With DFT-r2SCAN, we obtain for interstitial H in Sr3MgZrO6 [R-3c] a binding energy of one added H atom of -2.28 eV, a volume that one added H atom takes up of 5.0 Å³ and a change of the cell's net moment with one H atom added of 1 μB.
Calculations on interstitial H in Pb4CdTe5 [I4/m] with r²SCAN+rVV10 (remark: may include the filling of a band) yield a binding energy of one added H atom of -1.07 eV.
With DFT-r2SCAN, we obtain for interstitial H in TlPb3Te4 [Pm-3m] a binding energy of one added H atom of -0.48 eV, a volume that one added H atom takes up of 22.1 Å³ and a change of the cell's net moment with one H atom added of 0.00 μB.
Calculations on a hydrogen interstitial (H_i) in ordered Zr0.5Ti0.5Co2 [F-43m, No. 216] with DFT-r2SCAN yield a binding energy of one added H atom of -0.15 eV, a volume that one added H atom takes up of 2.8 Å³, a change of the cell's net moment with one H atom added of 0.30 μB and a net moment lost on adding one H atom of -0.30 μB.
Calculations on a hydrogen interstitial (H_i) in MoNiB [Pnma, No. 62] with DFT-r2SCAN yield a binding energy of one added H atom of -0.95 eV, a volume that one added H atom takes up of 2.4 Å³ and a change of the cell's net moment with one H atom added of 0.00 μB.
With DFT-r2SCAN, we obtain for a hydrogen interstitial (H_i) in RuOsSi2 [Fm-3m, No. 225] a binding energy of one added H atom of -1.98 eV, a volume that one added H atom takes up of 4.1 Å³ and a change of the cell's net moment with one H atom added of 0.00 μB.
With DFT-r2SCAN, we obtain for a hydrogen interstitial (H_i) in Li11Ti24N36 [Cmm2, No. 35] a binding energy of one added H atom of 0.23 eV, a volume that one added H atom takes up of 1.9 Å³ and a change of the cell's net moment with one H atom added of 0.00 μB.
With DFT-r2SCAN, we obtain for a hydrogen interstitial (H_i) in Y2MgSiO6 [P21/c, No. 14] a binding energy of one added H atom of -3.35 eV, a volume that one added H atom takes up of 4.0 Å³ and a change of the cell's net moment with one H atom added of 1 μB.
Calculations on a hydrogen interstitial (H_i) in AuGaAl [F-43m, No. 216] with DFT-r2SCAN yield a binding energy of one added H atom of -1.02 eV, a volume that one added H atom takes up of 6.1 Å³ and a change of the cell's net moment with one H atom added of 0.00 μB.
With DFT-r2SCAN, we obtain for a hydrogen interstitial (H_i) in FeB [Cmcm, No. 63] a binding energy of one added H atom of -1.46 eV, a volume that one added H atom takes up of 1.9 Å³, a change of the cell's net moment with one H atom added of -0.59 μB and a net moment lost on adding one H atom of 0.59 μB.
Calculations on a hydrogen interstitial (H_i) in TiW2B4 [Immm, No. 71] with DFT-r2SCAN (remark: in a cell of 28 atoms) yield a binding energy of one added H atom of -1.78 eV and a volume that one added H atom takes up of 2.7 Å³.
Calculations on a hydrogen interstitial (H_i) in chalcopyrite-type BeSiP2 with r²SCAN+rVV10 (remark: may include the filling of a band) yield a binding energy of one added H atom of -1.87 eV.
Calculations on a hydrogen interstitial (H_i) in YMg2 [Fd-3m, No. 227] with DFT-r2SCAN (remark: in a cell of 12 atoms) yield a binding energy of one added H atom of 0.56 eV and a volume that one added H atom takes up of 1.5 Å³.
With DFT-r2SCAN, we obtain for a hydrogen interstitial (H_i) in Ti4Os7IrSi4 [P-43m, No. 215] a binding energy of one added H atom of -1.18 eV, a volume that one added H atom takes up of 4.9 Å³ and a change of the cell's net moment with one H atom added of -1.19 μB.
Calculations on a hydrogen interstitial (H_i) in Sc3Ti3C5 [Cm, No. 8] with DFT-r2SCAN yield a binding energy of one added H atom of 1.30 eV, a volume that one added H atom takes up of -1.4 Å³ and a change of the cell's net moment with one H atom added of -0.99 μB.
Calculations on a hydrogen interstitial (H_i) in LiScTe2 [R-3m, No. 166] with DFT-r2SCAN yield a binding energy of one added H atom of -1.54 eV, a volume that one added H atom takes up of 0.2 Å³ and a change of the cell's net moment with one H atom added of 0.00 μB.
With DFT-r2SCAN, we obtain for a hydrogen interstitial (H_i) in VReSi4 [P6422, No. 181] a binding energy of one added H atom of -2.16 eV, a volume that one added H atom takes up of 4.1 Å³ and a change of the cell's net moment with one H atom added of 0.96 μB.
With DFT-r2SCAN, we obtain for a hydrogen interstitial (H_i) in Mn12In4B3 [Im-3m, No. 229] (remark: in a cell of 19 atoms) a binding energy of one added H atom of 0.21 eV and a volume that one added H atom takes up of -2.3 Å³.
Calculations on a hydrogen interstitial (H_i) in Cr11FeSi24 [C222, No. 21] with DFT-r2SCAN yield a binding energy of one added H atom of -1.86 eV, a volume that one added H atom takes up of 3.2 Å³ and a change of the cell's net moment with one H atom added of 1 μB.
With DFT-r2SCAN, we obtain for a hydrogen interstitial (H_i) in Ca6MgCu22 [I4mm, No. 107] (remark: in a cell of 29 atoms) a binding energy of one added H atom of 0.84 eV and a volume that one added H atom takes up of -3.0 Å³.
With DFT-r2SCAN, we obtain for a hydrogen interstitial (H_i) in ZnGa2SnN4 [I-4, No. 82] (remark: may include the filling of a band) a binding energy of one added H atom of -1.44 eV.
With DFT-r2SCAN, we obtain for a hydrogen interstitial (H_i) in Sc7ZrAs8 [Fm-3m, No. 225] a binding energy of one added H atom of -1.17 eV, a volume that one added H atom takes up of 3.0 Å³ and a change of the cell's net moment with one H atom added of 0.00 μB.
Calculations on a hydrogen interstitial (H_i) in LiPdIn2 [Fm-3m, No. 225] with r²SCAN+rVV10 yield a binding energy of one added H atom of -0.95 eV and a volume that one added H atom takes up of 8.2 Å³.
With DFT-r2SCAN, we obtain for a hydrogen interstitial (H_i) in SrB4O7 [P21212, No. 18] a binding energy of one added H atom of -3.67 eV, a volume that one added H atom takes up of 6.7 Å³ and a change of the cell's net moment with one H atom added of 1 μB.